Computed values

the (111) CoBr2 surface [#62] was studied in r2SCAN+rVV10, where its surface energy equals 0.43 J/m².